Simulation summary

formula	symmetry	system	theory	remark	result
hexagonal ordered Mo0.5W0.5SeTe	No. 187	-	SOGGA	-	effective mass of electrons 0.46 m_0
hexagonal Cd3Ag3Al2 intermetallic	No. 189	-	HSE06 hybrid DFT	-	average DOS within approximately ±0.2 eV of the Fermi level 0.214 states/eV per atom
orthorhombic yttrium cobalt ruthenium phosphide Y2CoRu3P4	No. 21	-1% biaxial strain in the (001) plane	DFT (PBEsol)	-	average DOS within approximately ±0.2 eV of the Fermi level 0.508 states/eV per atom; strain energy 3.680 meV atom⁻¹; mean in-plane stress σ∥ (positive = tensile) -3.974 GPa
trigonal calcium manganese iodide Ca2MnI6	No. 162	-	rVV10	-	isotropic shear modulus μ (Hill approximation) 8.55 GPa; VRH-averaged elastic modulus E 22.04 GPa; C11 36.85 GPa; C12 11.56 GPa; C13 9.59 GPa; C33 24.72 GPa
tetragonal SrLi2PtPb intermetallic	No. 107	-	HSE06 hybrid DFT	-	average DOS within approximately ±0.2 eV of the Fermi level 0.302 states/eV per atom
monoclinic Ni2CuAg5 intermetallic	No. 10	-	r2SCAN meta-GGA	doubtful	spin polarization near the Fermi level -43.76 %
Cr3Si-type Mo3Si	-	-	DFT (PBEsol)	without LO-TO splitting	highest Γ-point phonon frequency 339 cm⁻¹
PdCuZnAl	F-43m	-	PET-OMat-S (machine-learned potential)	-	E_form -0.44 eV/atom
rhombohedral sodium lead cadmium chloride Na2PbCdCl6	No. 146	-	SevenNet-l3i5 (machine-learned potential)	-	atomic volume 27.8 Å³ per atom
RhCuTe4	P2/m	+1.6% uniaxial strain along [100], other dimensions held	MS-B86bl	-	average DOS within approximately ±0.2 eV of the Fermi level 0.323 states/eV per atom
monoclinic Mg2AgZn2Hg intermetallic	No. 12	+1.5% biaxial strain in the (001) plane	BEEF-vdW	-	average DOS within approximately ±0.2 eV of the Fermi level 0.306 states/eV per atom; mean in-plane stress σ∥ (positive = tensile) 1.652 GPa
KAuO2	Cmcm	-1.5% biaxial strain in the (001) plane	DSH	-	calculated band-gap energy 5.17 eV
monoclinic magnesium tungsten sulfide MgWS4	No. 13	-4.5% biaxial strain in the (100) plane	PET-MAD-S 1.6 (machine-learned potential)	-	strain energy 33.49 meV atom⁻¹; mean in-plane stress σ∥ (positive = tensile) -6.066 GPa
Bi2O2Se	I4/mmm	-3% biaxial strain in the (110) plane	SCAN+rVV10	-	strain energy 20.51 meV atom⁻¹; mean in-plane stress σ∥ (positive = tensile) -6.180 GPa
trigonal ordered Cd0.25Zn0.75S0.75Te0.25	No. 156	-1.5% uniaxial strain along [1-100]	DFT (PBEsol)	-	softest optical mode frequency at q = 0 (negative if unstable) 36.91 cm⁻¹
trigonal Mg2SeCl2	No. 164	-	rev-vdW-DF2	-	C33 34.17 GPa; C44 7.87 GPa; polycrystalline Poisson's ratio ν (Hill average) 0.261